Calculated properties

Compound  Case  Method  Remark  Result
clean ruthenium (0001) surface  reaction Ru(EtCp)(NC4H4) → Ru(EtCp)* + NC4H4* (Ru(EtCp)(NC4H4) = (ethylcyclopentadienyl)(pyrrolyl)ruthenium), 1.01 nm² cell  optB88-vdW//r2SCAN+rVV10  not checked against measurements  reaction energy (from the separated reactants to the adsorbed products) -3.54 eV
Si2H6* → 2 SiH3* on N(CH3)2-precovered Mo(110) (4.5 N(CH3)2/nm²)  1.12 nm² cell  RPBE//rev-vdW-DF2  not checked against measurements; it may split as it lands; the layer rearranges into a higher form than its reference, and a lower one may exist  reaction energy (each species adsorbed separately) -1.46 eV